Task: estimate the r2SCAN+rVV10 result for the reaction F* + BuSH → SBu* + HF (BuSH = butanethiol) on amorphous SiO2 with 4.1 F per nm² (1.45 nm² cell) (remark: one patch of a glass that a learned potential made; the slab has a lower form).
Answer: dTS(H–F) of the bond formed in the reaction 1.21 Å, dTS(S–Si) of the bond formed in the reaction 2.25 Å, F–Si separation at the saddle point for the bond that breaks 1.92 Å, H–S separation at the saddle point for the bond that breaks 1.57 Å, lower bound on the imaginary frequency along the reaction coordinate at the transition state 771 1/cm and zero-point energy of the transition state less that of the separated reactants -0.05 eV

Task: estimate the r2SCAN+rVV10 result for the reaction O-H* + MoF6 → O-MoF5* + HF on Cu2O(100) with 5.6 bridging OH per nm² (a model of copper's native oxide) (1.43 nm² cell).
Answer: dTS(H–F) of the bond formed in the reaction 1.07 Å, dTS(Mo–O) of the bond formed in the reaction 2.10 Å, O–H separation at the saddle point for the bond that breaks 1.27 Å, Mo–F separation at the saddle point for the bond that breaks 2.34 Å, lower bound on the imaginary frequency along the reaction coordinate at the transition state 187 1/cm and zero-point energy of the transition state less that of the separated reactants -0.08 eV